When the 24 Ga atoms in melt-quenched amorphous InGaZnO4 (quench rate 3 K/ps) (quenched structure 5, no defects) is calculated with DFT (r2SCAN) (remark: such values missed their lab check; a learned potential made the glass), the mean size of the quadrupole coupling C_Q of ⁷¹Ga (over all) is 15.6 MHz, the mean size of the quadrupole coupling C_Q of ⁷¹Ga (over the 19 bonded to 4 O) is 16.3 MHz and the mean size of the quadrupole coupling C_Q of ⁷¹Ga (over the 4 bonded to 5 O) is 14.4 MHz.